| compound | symmetry | case | method | volume [Å³ per atom] |
|---|---|---|---|---|
| monoclinic sodium bismuth titanium oxide (NaBiTi₂O₆) | C2/m, #12 | biaxial ε∥ = -1%, (100) plane | CHGNet 0.3.0 (machine-learned potential) | 15.8 |